DFT results

Formula; Symmetry; Functional; Remark; Maximum zone-center phonon frequency (no LO-TO splitting) [cm-1]
Yb₅Si₃; P6₃/mcm, No. 193; GGA-PBEsol; without LO-TO splitting; 257
Ta2WN3; P-6m2; GGA-PBEsol; without LO-TO splitting; 587